Simulation summary

polar Pca2_1 ZrO$_2$(111) slab between the (0001) faces of two ruthenium electrodes shorted together, 6 cation planes thick, hcp Ru strained to fit the film, abrupt single-domain model, polarization counted from cubic fluorite, polarized from bottom to top, with one O vacancy just under cation plane 2 from the bottom (by its place in the cubic fluorite), on a site that is fourfold in the bulk, one per 46 Å², neutral cell, planes counted from the interface that the polarization points away from | r2SCAN+rVV10 (remark: not checked against measurements; the defect may be spread over several sites) | electronic density of states D(E$_F$) in cation layer 1: 0.12 per eV per cation | electronic density of states D(E$_F$) in cation layer 2: 0.0056 per eV per cation | electronic density of states D(E$_F$) in cation layer 3: 0.00024 per eV per cation | electronic density of states D(E$_F$) in cation layer 4: 0.00031 per eV per cation | electronic density of states D(E$_F$) in cation layer 5: 0.0055 per eV per cation | electronic density of states D(E$_F$) in cation layer 6: 0.11 per eV per cation